When Ca2MgTeS2 (C2/c) is calculated with DFT-PBEsol, the electron effective mass is 0.42 mₑ. When YAgS2 (P212121) is calculated with DFT-PBEsol, the electron effective mass is 0.66 mₑ. We ran DFT (r2SCAN) on Ag3GaP2O8 (C2/m) and found that its electron effective mass is 0.49 mₑ. We ran DFT-PBEsol on LiTiPdIn (F-43m) and found that its electron effective mass is 1.73 mₑ. When Ge8S3SeTe4 (R-3m) is calculated with DFT (r2SCAN) (remark: doubtful: the gap is so narrow that the bands may be inverted), the electron effective mass is 0.04 mₑ. We ran DFT (r2SCAN) on Rb2NaAgTiSe4 (C222) and found that its electron effective mass is 1.39 mₑ. When Cs2SI3ClBr2 (Fmm2) is calculated with DFT (r2SCAN), the electron effective mass is 0.38 mₑ. When Pb2HfTiO6 (Imm2) is calculated with PBEsol+U, the electron effective mass is 0.37 mₑ. When BaSr5S2Se4 (C2/m) is calculated with HISS (remark: doubtful), the electron effective mass is 0.40 mₑ. We ran DFT-PBEsol on Al4PAsSb2 (R3m) (remark: doubtful) and found that its electron effective mass is 0.17 mₑ. When In2Ga2AlP5 (Imm2) is calculated with DFT (LDA), the electron effective mass is 0.09 mₑ. When In2GaAl2P3Sb2 (Cm) is calculated with r²SCAN+D3(BJ), the electron effective mass is 0.41 mₑ. When Mg3Zn3S5Se (P3m1) is calculated with DFT-PBEsol, the electron effective mass is 0.18 mₑ. When K2Mg2AsP (P4mm) (1 + 1 superlattice) is calculated with LAK, the electron effective mass is 0.22 mₑ. When Al4P2AsSb (Pmm2) is calculated with SCAN, the electron effective mass is 0.27 mₑ. We ran DFT (r2SCAN) on CsAlSi (P-6m2) and found that its electron effective mass is 0.25 mₑ. We ran DFT (r2SCAN) on MgCdZnSe3 (P3m1) and found that its electron effective mass is 0.14 mₑ. When RaSnCl5F (Cm) is calculated with DFT-PBEsol, the electron effective mass is 0.46 mₑ. We ran DFT (r2SCAN) on Pb2SiS4 (Ama2) and found that its electron effective mass is 0.94 mₑ. We ran DFT-PBEsol on RbCs2P (Fm-3m) and found that its electron effective mass is 0.18 mₑ. When RbKAg2Se2 (P4mm) is calculated with TM, the electron effective mass is 0.15 mₑ. When Cd2AsBr (I-42d) is calculated with r²SCAN+D3(BJ), the electron effective mass is 0.11 mₑ. We ran DFT (r2SCAN) on CdAlAsS (R3m) and found that its electron effective mass is 0.16 mₑ. We ran DFT (r2SCAN) on SnZrSe4 (I-4) and found that its electron effective mass is 0.66 mₑ.